DFT results

Ni3LiO3F (space group P4/mmm, no. 123) by r2SCAN+U => magnetization M 0.00 μ_B/atom
CoCuSe2Br4 (space group Fdd2, no. 43) by r2SCAN+rVV10 => magnetization M 0.00 μ_B/atom
B3AsO6 (space group C2, no. 5) by PBE => magnetization M 0.00 μ_B/atom
HgF2 (space group Pnma, no. 62) by r2SCAN+rVV10 => magnetization M 0.00 μ_B/atom
La2SeS2 (space group Pnma, no. 62) by r2SCAN+D4 => magnetization M 0.00 μ_B/atom
VFeB2 (space group Pmma) by r2SCAN => magnetization M 0.57 μ_B/atom
Os4V3Si (space group Im-3m, no. 229) by r2SCAN => magnetization M 0.29 μ_B/atom
V3Al (space group Fm-3m) by r2SCAN => magnetization M 0.00 μ_B/atom
Mo7O(P2O7)6 (space group Pm) by r2SCAN+U (remark: the magnetic order is undecided) => magnetization M 0.00 μ_B/atom
Al7Pt2Rh4 (space group P-1, no. 2) by r2SCAN => magnetization M 0.00 μ_B/atom
InCs6As3 (space group P21/m, no. 11) by r2SCAN+rVV10 => magnetization M 0.00 μ_B/atom
Si(TeO3)2 (space group P21) by r2SCAN+rVV10 => magnetization M 0.00 μ_B/atom